| compound | symmetry | case | method | mean outward displacement of first-shell atoms from the defect site [Å] | largest host-atom relaxation distance [Å] |
|---|---|---|---|---|---|
| Cd4Hg3ZnS8 | Pm | V_Hg^× defect (site 1 of 3), 32-atom simulation cell | DFT (r2SCAN) | -0.185 | 0.235 |
| CuSO4 (copper sulphate) | P-42c | V_Cu^× defect, 24-atom simulation cell | DFT (PBEsol) | 0.254 | 0.843 |
| CaZn2Sn2 | P4/nmm | Zn_Sn^× defect (4-fold site), 30-atom simulation cell | DFT (r2SCAN) | -0.179 | 0.205 |
| YSc3Al2N6 | C2/m | V_Sc^× defect (site 1 of 2), 36-atom simulation cell | DFT (r2SCAN) | 0.106 | 0.160 |
| Hf3VAl2C2 | P3m1 | Vac_Al^× defect (next to 6 Al and 6 Hf), 32-atom simulation cell | DFT (PBEsol) | -0.006 | 0.075 |
| CdGa4O7 | C2/c | V_Ga^× defect (site 2 of 2), 24-atom simulation cell | hybrid DFT (HSE06) | 0.212 | 0.535 |
| K2Cr3O10 | P21/c | V_O^× defect (site 9 of 10), 60-atom simulation cell | DFT (PBEsol) | -0.236 | 1.174 |
| La2Au4AgGe3 | P-4m2 | neutral Au vacancy (site 3 of 3), 30-atom cell | DFT (r2SCAN) | -0.346 | 0.808 |